Calculated properties

We ran rev-vdW-DF2 on MoCl₅ adsorbed on the Mo(110) surface precovered with 7.1 × 10^14 CH₃/cm² (supercell area of 1.12 nm²) (remark: this method missed its lab check on clean surfaces; the layer rearranges into a higher form than its reference, and a lower one may exist; an adsorbed state may be short-lived; it may split as it lands) and found that its shift in adsorption energy vs. the clean surface (positive if weaker) is 4.23 eV.
We ran r2SCAN+rVV10//rev-vdW-DF2 on HCO adsorbed on Ru(10-15) precovered with 0.6 cymene per nm² (1.69 nm² cell, cymene: p-cymene) (remark: the same calculation in rev-vdW-DF2 missed its lab check on clean surfaces; the search may have missed a lower arrangement of the layer; the clean surface's cell may differ in width) and found that its shift in adsorption energy vs. the clean surface (positive if weaker) is 0.00 eV.
When CO₂ on F-precovered Rh(111) (11.9 F/nm²) (supercell area of 1.01 nm²) is calculated with r2SCAN+rVV10//rev-vdW-DF2 (remark: the same calculation in rev-vdW-DF2 missed its lab check on clean surfaces; the slab's lower magnetic state isn't used; it binds differently on the clean surface), the shift in adsorption energy vs. the clean surface (positive if weaker) is -0.30 eV.
We ran rev-vdW-DF2 on Al(CH3CH(CH2)CH3)3 adsorbed on Al/Ni-terminated NiAl(110) precovered with 12.2 Al per nm² (1.64 nm² cell) (remark: this method missed its lab check on clean surfaces; an adsorbed state may be short-lived) and found that its shift in adsorption energy vs. the clean surface (positive if weaker) is 0.10 eV.
When HCl on Cl-precovered Ir(111) (6.8 Cl/nm²) (supercell area of 1.03 nm²) is calculated with rev-vdW-DF2 (remark: this method missed its lab check on clean surfaces; an adsorbed state may be short-lived; it binds differently on the clean surface), the shift in adsorption energy vs. the clean surface (positive if weaker) is -0.03 eV.